At the HSEsol level, In₁₆SbTe₇S₁₆ [Cmm2] (remark: the magnetic order is undecided) shows a maximum magnetic moment on an individual atom of 0.34 μB, a magnetization of 0.01 T and a ferromagnetic stabilization energy relative to the lowest competing magnetic order of 0.0 meV per magnetic atom. At the r²SCAN+rVV10 level, Pb13TcS14 [R-3] (remark: the magnetic order is undecided) shows a maximum magnetic moment on an individual atom of 1.46 μB, a magnetization of 0.04 T, an abs((N_↑ − N_↓)/(N_↑ + N_↓)) at E_F of 2 % and a ferromagnetic stabilization energy relative to the lowest competing magnetic order of 0.0 meV per magnetic atom. At the r2SCAN level, Co₂Pd [I4/mmm] shows a maximum magnetic moment on an individual atom of 2.06 μB, a magnetization of 1.32 T, an abs((N_↑ − N_↓)/(N_↑ + N_↓)) at E_F of 65 % and a ferromagnetic stabilization energy relative to the lowest competing magnetic order of 32 meV per magnetic atom. At the r²SCAN+rVV10 level, Cu₄MgO₅ [I4/m] shows a maximum magnetic moment on an individual atom of 0.58 μB, a magnetization of 0.00 T and a ferromagnetic stabilization energy relative to the lowest competing magnetic order of -38.8 meV per magnetic atom. According to r2SCAN, Mn₂FeGaAl₂ [Amm2] has a maximum magnetic moment on an individual atom of 3.26 μB, a magnetization of 0.00 T, an abs((N_↑ − N_↓)/(N_↑ + N_↓)) at E_F of 0.00 % and a ferromagnetic stabilization energy relative to the lowest competing magnetic order of -68 meV per magnetic atom. At the r2SCAN level, Ti₆Ta₂Co₁₇Al₇ [Fm3̄m] shows a maximum magnetic moment on an individual atom of 1.89 μB and a magnetization of 0.35 T. At the r²SCAN+D3 level, Ba₃Ir [P6₃/mcm] (remark: the magnetic order is undecided) shows a maximum magnetic moment on an individual atom of 0.03 μB, a magnetization of 0.02 T and an abs((N_↑ − N_↓)/(N_↑ + N_↓)) at E_F of 2 %. At the r2SCAN level, Co₂RhPt [Cmcm] shows a maximum magnetic moment on an individual atom of 2.21 μB, a magnetization of 1.25 T, an abs((N_↑ − N_↓)/(N_↑ + N_↓)) at E_F of 36 % and a ferromagnetic stabilization energy relative to the lowest competing magnetic order of 86 meV per magnetic atom. According to r2SCAN, KFe₂Ni [Cmcm] has a maximum magnetic moment on an individual atom of 2.94 μB, a magnetization of 0.00 T, an abs((N_↑ − N_↓)/(N_↑ + N_↓)) at E_F of 0.00 % and a ferromagnetic stabilization energy relative to the lowest competing magnetic order of -6.4 meV per magnetic atom. At the HSE06 level, Ca₇Cu₈NiO₁₆ [Fmm2] shows a maximum magnetic moment on an individual atom of 1.72 μB and a magnetization of 0.00 T. According to r2SCAN, LiNi₄Co₄Ga₃O₁₆ [P4̄m2] has a maximum magnetic moment on an individual atom of 1.33 μB and an abs((N_↑ − N_↓)/(N_↑ + N_↓)) at E_F of 0.00 %. At the r2SCAN level, CsGdCo4Si4 [P4/mmm] shows a maximum magnetic moment on an individual atom of 7.11 μB, a magnetization of 0.00 T, an abs((N_↑ − N_↓)/(N_↑ + N_↓)) at E_F of 0.00 % and a ferromagnetic stabilization energy relative to the lowest competing magnetic order of -4.9 meV per magnetic atom. At the r2SCAN level, Zr₂Co [I4/mcm] shows a maximum magnetic moment on an individual atom of 0.89 μB, a magnetization of 0.00 T, an abs((N_↑ − N_↓)/(N_↑ + N_↓)) at E_F of 0.00 % and a ferromagnetic stabilization energy relative to the lowest competing magnetic order of -21 meV per magnetic atom. At the r2SCAN level, TaMn₂Co₃Sb₃ [Imm2] shows a maximum magnetic moment on an individual atom of 3.83 μB, a magnetization of 0.53 T, an abs((N_↑ − N_↓)/(N_↑ + N_↓)) at E_F of 100 % and a ferromagnetic stabilization energy relative to the lowest competing magnetic order of 55 meV per magnetic atom. At the r2SCAN level, Sr12GeAs3N4 [P21/m] shows a maximum magnetic moment on an individual atom of 0.20 μB, a magnetization of 0.00 T, an abs((N_↑ − N_↓)/(N_↑ + N_↓)) at E_F of 0.00 % and a ferromagnetic stabilization energy relative to the lowest competing magnetic order of -8 meV per magnetic atom. At the r2SCAN level, RbCa3FeNb3O13 [P21] shows a maximum magnetic moment on an individual atom of 3.02 μB, a magnetization of 0.00 T and a ferromagnetic stabilization energy relative to the lowest competing magnetic order of -13.4 meV per magnetic atom. At the r²SCAN+U level, VO [Cmcm] shows a maximum magnetic moment on an individual atom of 2.18 μB, a magnetization of 0.00 T and a ferromagnetic stabilization energy relative to the lowest competing magnetic order of -391 meV per magnetic atom. According to r2SCAN, Ni3Te4 [P-3m1] (remark: the magnetic order is undecided) has a maximum magnetic moment on an individual atom of 0.23 μB, a magnetization of 0.00 T, an abs((N_↑ − N_↓)/(N_↑ + N_↓)) at E_F of 0.00 % and a ferromagnetic stabilization energy relative to the lowest competing magnetic order of -2 meV per magnetic atom. At the r²SCAN+rVV10 level, V7S15 [P-1] (remark: the magnetic order is undecided) shows a maximum magnetic moment on an individual atom of 1.82 μB, a magnetization of 0.37 T, an abs((N_↑ − N_↓)/(N_↑ + N_↓)) at E_F of 85 % and a ferromagnetic stabilization energy relative to the lowest competing magnetic order of 0.0 meV per magnetic atom. At the r2SCAN level, TiV₂N₃ [Immm] shows a maximum magnetic moment on an individual atom of 1.30 μB, a magnetization of 0.00 T, an abs((N_↑ − N_↓)/(N_↑ + N_↓)) at E_F of 0.00 % and a ferromagnetic stabilization energy relative to the lowest competing magnetic order of -200 meV per magnetic atom. According to r2SCAN, Ta4Fe2Al [P6/mmm] has a maximum magnetic moment on an individual atom of 2.31 μB, a magnetization of 0.37 T, an abs((N_↑ − N_↓)/(N_↑ + N_↓)) at E_F of 10 % and a ferromagnetic stabilization energy relative to the lowest competing magnetic order of 35 meV per magnetic atom. At the r2SCAN level, La₄CuAl₃O₁₂ [R3̄] shows a maximum magnetic moment on an individual atom of 1.04 μB, a magnetization of 0.00 T and a ferromagnetic stabilization energy relative to the lowest competing magnetic order of -10 meV per magnetic atom. According to r²SCAN+U, Li₁₆Ni₄CrO₄(PO₄)₇ [P1] (remark: the magnetic order is undecided) has a maximum magnetic moment on an individual atom of 1.69 μB, a magnetization of 0.05 T and a ferromagnetic stabilization energy relative to the lowest competing magnetic order of -14 meV per magnetic atom. According to r²SCAN+U, BaV15F48 [P-1] (remark: the magnetic order is undecided) has a maximum magnetic moment on an individual atom of 1.55 μB, a magnetization of 0.41 T and a ferromagnetic stabilization energy relative to the lowest competing magnetic order of 1 meV per magnetic atom.